First-principles data

crystal, case, functional, remark, Fermi level above the conduction band edge [eV]
F-doped cubic SrTiO₃ (Pm-3m) with 2.08% of the O sites substituted (1.0×10²¹ cm⁻³), "periodically doped with neutral impurities, r2SCAN cell parameters from before doping, excluding SOC", r²SCAN, not checked against measurements; forms that distort the whole host were lower, 0.150